At the r²SCAN level, a (011)-oriented Sc3ZnC surface in Imma shows a surface energy per unit area of 1.52 J m-2.

According to HSE06, Ga4SnSb2Te in I-4 has a ΔH_f of -0.22 eV atom⁻¹.

At the r²SCAN level, SnTaS2 in P63/mmc shows a crystallographic density D_x of 7.19 g/cm3, a signed distance to the hull of all other phases (positive above) of 2 meV atom⁻¹, a cohesive energy E_c of 5.23 eV atom⁻¹ and a D(E_F) of 0.25 per eV per atom. When it is measured, the density is 7.31 g/cm³ (density from cell, neutron powder diffraction).

According to Boltzmann equation in r2SCAN+U, Sr2Co(SO3)3 in P-1 (remark: without scattering by spins) has a r2SCAN+U anisotropy ratio (max/min) of the lattice thermal conductivity at room temperature of 1.53, a lattice thermal conductivity κ_l along the lowest-conductivity direction, calculated with r²SCAN+U at room temperature of 1.02 W/(m K) and an average lattice thermal conductivity at room temperature from the Boltzmann transport equation with r2SCAN+U of 1.29 W/(m K).

According to HSE06, GaAl4Sb5 in Imm2 has a calculated E_gap of 1.57 eV. As measured, Al0.8Ga0.2Sb (alloy, F-43m) has a band gap of 1.49 eV (300 K, cast ingot, p-type 8.6e17 to 2.8e18 cm-3, optical).

At the r2SCAN+rVV10 level, the (112) surface of Hg(CN)2 in I-42d shows a surface energy per unit area of 0.17 J m-2.

At the LDA level, Bi4Te2Se in R-3m shows a ΔH_f of -0.20 eV atom⁻¹.

According to r²SCAN, Hf3ZrN2 in C2/m has a ΔH_f of -1.36 eV atom⁻¹.